DFT results

SiO2 (amorphous, OH surface density 4.1/nm²), etch step (*O)3SiF + HCl(g) + H2O(g) → (*O)2SiClF + *OH + H2O(g) (HCl breaking the Si-O back bond, with H2O as the proton's relay), central Si with r(Si–F) = 1.58 Å and r(Si–O) = 1.60, 1.61, 1.63 Å before reaction, scissile bond 1.63 Å, A_cell = 1.45 nm² by r2SCAN+rVV10 (remark: not checked against measurements; one patch of a glass that a learned potential made; one site of one small amorphous model; the reference surface relaxed to a lower form; the surface is metastable, as it has a lower form) => co-adsorption energy of the two reactant molecules (negative if bound) -1.08 eV, ΣE(isolated products) − ΣE(isolated reactants) -0.70 eV, reaction energy from separated reactants to separated products at the most favorable site found -0.75 eV, energy of reaction from infinitely separated reactants to surface-bound products prior to desorption -1.54 eV, energy required to desorb the volatile reaction product 0.84 eV